DFT results

| Compound | Space group | System | Method | Remark | Result |
|---|---|---|---|---|---|
| diamond cubic Si | Fd-3m | interstitial Nb, charge +1, spin 1, about C3v symmetry, nucleus: Si with 4 Si at 2.33 to 2.46 Å and 1 Nb at 2.44 Å, 2.44 Å from the atom with the most spin | HSE | sensitive to the k-mesh | spin density integrated over the atom's Voronoi cell 0.036 electrons; atomic s spin population ρs (PAW sphere) -0.003 electrons; p-orbital spin population in the atom's PAW sphere -0.002 electrons; d-projected spin magnetization within the atom's PAW sphere 0.006 electrons |
| beta-Si3N4 | - | C–P complex (C_{N}–P_{Si}), charge +1, spin 1/2, on the N site with 3 Si at a mean 1.73 Å, about Cs symmetry, nucleus: Si with 3 N at 1.72 to 1.73 Å and 1 C at 1.84 Å, 1.84 Å from the atom with the most spin, mean of 2 alike | r²SCAN on HSE06 geometries | - | spin density integrated over the atom's Voronoi cell 0.006 electrons |
| monoclinic HfO2 | P21/c | N on O's site next to N on O's site, charge +1, spin 1/2, on the O site with 3 Hf at a mean 2.08 Å and the O site with 3 Hf at a mean 2.08 Å, about C1 symmetry, nucleus: Hf with 6 O at 2.05 to 2.25 Å and 1 N at 2.19 Å, 2.19 Å from the atom with the most spin | DD-PBE0 on HSE06 geometries | - | spin density integrated over the atom's Voronoi cell 0.006 electrons |
| 3C-SiC | F-43m | interstitial C, 3C polytype, charge +1, spin 1/2, about D2 symmetry, nucleus: Si with 4 C at 1.86 to 1.89 Å, 4.4 Å from the atom with the most spin, mean of 4 alike | r²SCAN on HSE06 geometries | - | spin density integrated over the atom's Voronoi cell 0.011 electrons |